First-principles data

Within r²SCAN+rVV10, an Al2 Cu1 Rh1(3 3 1) slab (Fm-3m, No. 225) is found to have a surface energy σ of 1.83 J/m².
Within r2SCAN meta-GGA, an Al2 As4 Cd1 Ti1(2 1 1) slab (I-4, No. 82) (remark: perhaps lowered by a distortion) is found to have a surface energy σ of 0.83 J/m².
Within r2SCAN meta-GGA, an As1 O5 Tl1 Zn1(2 1 1) slab (Pnnm, No. 58) is found to have a surface energy σ of 0.45 J/m².
Within r²SCAN+rVV10, a Cd1 Ge1 In2 P4(1 0 0) slab (I-4, No. 82) is found to have a surface energy σ of 1.03 J/m².
Within r2SCAN meta-GGA, an Al3 F11(0 1 0) slab (C2/c, No. 15) is found to have a surface energy σ of 0.56 J/m².
The (110) surface of Sr3Pd2B2ON2 (I4/mmm) was studied in r²SCAN+rVV10, where its surface energy σ equals 0.96 J/m².
Within r2SCAN meta-GGA, the (001) surface of NiGa16TiSn6O40 (P1) (no spin) (remark: may be polar) is found to have a surface energy σ of 1.13 J/m².
a Be1 F4 Sr1(1 2 0) slab (P21/c, No. 14) was studied in r2SCAN meta-GGA, where its surface energy σ equals 0.50 J/m².
The (110) surface of LaIrO3 (Pnma) was studied in r2SCAN meta-GGA (remark: may be polar), where its surface energy σ equals 1.55 J/m².
a C3 Hf4 In2(0001) slab (P-3m1, No. 164) was studied in r²SCAN+rVV10, where its surface energy σ equals 0.78 J/m².
The (11-1) surface of Mg15AlTe8Se8 (Cm) was studied in r2SCAN meta-GGA, where its surface energy σ equals 0.40 J/m².
Within r2SCAN meta-GGA, the (101) surface of K2Dy2Cu4Sc2S9 (C2/m) is found to have a surface energy σ of 0.61 J/m².
Within r2SCAN meta-GGA, an Ag2 Ge1 Mg1 S4(1 0 1) slab (I-4, No. 82) is found to have a surface energy σ of 0.46 J/m².
Within DFT (PBEsol), the (21-30) surface of NiB (P63/mmc) (no spin) (remark: perhaps lowered by a distortion) is found to have a surface energy σ of 0.93 J/m².
a B1 C16 Ga15 V48(1 1 3) slab (Fmm2, No. 42) was studied in r2SCAN meta-GGA, where its surface energy σ equals 2.70 J/m².
a Fe1 Mn2 N3(10-11) slab (P-3m1, No. 164) was studied in r2SCAN meta-GGA, where its surface energy σ equals 1.33 J/m².
a Mg1 Mo2 O12 Ta2 Ti1(0 1 0) slab (Cmmm, No. 65) was studied in r²SCAN+rVV10, where its surface energy σ equals 1.10 J/m².
The (111) surface of Ba2IrO6 (Fm-3m) was studied in r2SCAN meta-GGA, where its surface energy σ equals 0.34 J/m².
Within r2SCAN meta-GGA, the (20-3) surface of CdZrSn5O13 (C2/m) is found to have a surface energy σ of 1.27 J/m².
a Ga2 La6 Pd1(0001) slab (P-62m, No. 189) was studied in r2SCAN meta-GGA, where its surface energy σ equals 0.89 J/m².
Within r2SCAN meta-GGA, the (112) surface of Be3WN4 (I-42m) is found to have a surface energy σ of 1.64 J/m².
Within r²SCAN+rVV10, an As1 Ca4 La1 Se4(0 0 1) slab (I4/m, No. 87) is found to have a surface energy σ of 0.60 J/m².
Within r2SCAN meta-GGA, an ordered Mg0.5Zn0.5Te(1 1 0) slab (I-42d, No. 122) is found to have a surface energy σ of 0.34 J/m².
Within r²SCAN+rVV10, a Hg4 Mg3 S13 Si3(2 1 1) slab (P-43n, No. 218) is found to have a surface energy σ of 0.22 J/m².
Within r2SCAN meta-GGA, an ordered MgTe0.2Se0.6S0.2(1 0 -1) slab (P21, No. 4) is found to have a surface energy σ of 0.48 J/m².
a C2 La1 N2 Zr3(01-15) slab (R-3m, No. 166) was studied in r2SCAN meta-GGA, where its surface energy σ equals 1.49 J/m².
Within r2SCAN meta-GGA, a Ti2GaN MAX phase(10-12) slab is found to have a surface energy σ of 2.15 J/m².
Within r2SCAN meta-GGA, an Al2 Bi1 La1 O6(0 1 0) slab (Cmc21, No. 36) is found to have a surface energy σ of 1.50 J/m².
Within r²SCAN+rVV10, a S1 Se3(1 0 0) slab (C2, No. 5) is found to have a surface energy σ of 0.17 J/m².
Within r2SCAN meta-GGA, an Au2 Ti1(2 1 1) slab (I4/mmm, No. 139) is found to have a surface energy σ of 1.62 J/m².
an α-TbB3O6(1 0 -1) slab was studied in r2SCAN meta-GGA, where its surface energy σ equals 0.54 J/m².
a S3 Sb1 Sc3(3 1 0) slab (I4132, No. 214) was studied in r2SCAN meta-GGA, where its surface energy σ equals 0.66 J/m².